Calculated properties

At the r2SCAN+rVV10 level, Cs2NaInBi2 (#72) shows a volume of 41 Å³/atom.